Calculated properties

When monoclinic ZnCu2SiS2Te2 [C2, #5] is calculated with HSE06, the calculated VBM–CBM gap is 1.80 eV.